the reaction MoOBr3* → MoOBr2* + Br* on Mo(110) precovered with 8.9 C per nm², 1.12 nm² cell | optB88-vdW//rev-vdW-DF2 (remark: this method puts whole depositions too far uphill; the surface itself rearranges; an adsorbed state may be short-lived; the layer rearranges into a higher form than its reference, and a lower one may exist; the layer rearranges into a lower form than its reference; the layer has a lower arrangement that the search missed; may include a further rebuilding of the surface) | reaction energy at infinite separation of the adsorbed species -1.23 eV
*CH2ICHO → *CH2ICH + *O over Ru(0001) | RPBE//rev-vdW-DF2 (remark: not checked against measurements) | reaction energy at infinite separation of the adsorbed species -0.95 eV